{"compound": "Rh2AgB", "space_group": "R-3m", "method": "r2SCAN meta-GGA", "V/N [Å³ per atom]": 13.0}
{"compound": "Au2ZnSn2", "space_group": "P2_1/m", "method": "r2SCAN meta-GGA", "stiffness coefficient c46 [GPa]": 3.1}
{"compound": "V8CN2", "space_group": "C2/m", "method": "r2SCAN meta-GGA", "unscreened Drude plasma energy [eV]": 3.07, "minimum Drude plasma frequency over polarization directions [eV]": 2.76, "lowest bulk plasmon energy [eV]": 20.31, "solar absorptivity of the opaque material [%]": 40, "T_vis of a 10 nm film [%]": 16, "hyperbolic bandwidth [eV]": 0.00}
{"compound": "SrAgGa3", "space_group": "I-4m2", "method": "r2SCAN meta-GGA", "remark": "metallic, and in good metals electrons carry most of the heat", "bulk-to-shear modulus ratio": 1.80, "longitudinal speed of sound [km s⁻¹]": 4.09, "sound velocity vT (shear mode) [km s⁻¹]": 2.31, "average speed of sound [km s⁻¹]": 2.57, "θD [K]": 277, "minimal lattice thermal conductivity (k_min) [W/(m·K)]": 0.63}
{"compound": "NpPuO5", "space_group": "C2/c", "method": "r2SCAN+U", "⟨V_Bader⟩(Np) [Å³]": 15.9, "⟨V_Bader⟩(Pu) [Å³]": 15.6, "⟨V_Bader⟩(O) [Å³]": 16.2}
{"compound": "CsNa(ClO4)2", "space_group": "R-3m", "method": "HSE06 hybrid DFT", "computed minimum vertical gap between the valence and conduction bands [eV]": 7.83, "computed band gap with SOC [eV]": 7.83}
{"compound": "CuFeAlO4", "space_group": "P21", "method": "r2SCAN+U", "heat of formation [eV atom⁻¹]": -2.01}
{"compound": "InCrSbF6", "space_group": "P1", "method": "r2SCAN+U+rVV10", "stiffness coefficient c44 [GPa]": 12.5, "stiffness coefficient c55 [GPa]": 11.8, "stiffness coefficient c66 [GPa]": 9.0, "stiffness coefficient c14 [GPa]": -2.1, "stiffness coefficient c15 [GPa]": 0.2, "stiffness coefficient c16 [GPa]": -0.2}
{"compound": "Sr3Rh4Ge4", "space_group": "I-43m", "method": "r2SCAN meta-GGA", "free-carrier plasma frequency [eV]": 2.31, "rms band velocity at the Fermi level [×10⁵ m/s]": 3.07, "bulk resistivity × electron mean free path [×10⁻¹⁶ Ω m²]": 31.7}
{"compound": "Pd6Si", "space_group": "Cmcm", "method": "r2SCAN meta-GGA", "L*": 81, "a*": 3, "CIELAB b* (+ yellow, − blue)": 3, "C*ab": 4}
{"compound": "Au3Zn2", "space_group": "Fdd2", "method": "r2SCAN meta-GGA", "free-carrier plasma frequency [eV]": 6.31, "rms band velocity at the Fermi level [×10⁵ m/s]": 10.7, "bulk resistivity × electron mean free path [×10⁻¹⁶ Ω m²]": 13.8, "smallest principal plasma frequency [eV]": 6.01, "ħω_p (max) [eV]": 6.62, "resistivity × MFP along the best axis [×10⁻¹⁶ Ω m²]": 12.6}
{"compound": "TlCuPu2Se4", "space_group": "Cmcm", "method": "r2SCAN+rVV10 shifted to the HSE06 gap", "computed E_onset − Eg [eV]": 0.02, "photon energy at which the direct absorption coefficient reaches 10 μm⁻¹ [eV]": 1.63, "direct contribution to the absorption coefficient at 589 nm [per μm]": 16, "ideal PCE at 0.5 μm absorber thickness (direct transitions only) [%]": 32.5}
{"compound": "Y3Au4Sn2Si2", "space_group": "Immm", "method": "r2SCAN meta-GGA", "ρλ product along the least favorable axis [×10⁻¹⁶ Ω m²]": 73.3}
{"compound": "Mn12Rh4N", "space_group": "P2/m", "method": "r2SCAN meta-GGA", "manganese 3d density of states at the Fermi energy per eV per manganese atom": 0.34, "rhodium 4d density of states at the Fermi energy per eV per rhodium atom": 0.28, "nitrogen 2p density of states at the Fermi energy per eV per nitrogen atom": 0.11}
{"compound": "SrCo2(PO4)2", "space_group": "P-1", "method": "r2SCAN+U shifted to the HSE06 gap", "photon energy at which the direct absorption coefficient reaches 1 μm⁻¹ [eV]": 4.77, "computed E_onset − Eg [eV]": 0.27, "photon energy at which the direct absorption coefficient reaches 10 μm⁻¹ [eV]": 6.07, "direct contribution to the absorption coefficient at 589 nm [per μm]": 0.00, "ideal PCE at 0.5 μm absorber thickness (direct transitions only) [%]": 0.0}
{"compound": "MgTiPdIn", "space_group": "P4mm", "method": "r2SCAN meta-GGA", "R(450 nm) [%]": 55, "R(550 nm) [%]": 52, "R(633 nm) [%]": 52, "R(650 nm) [%]": 53}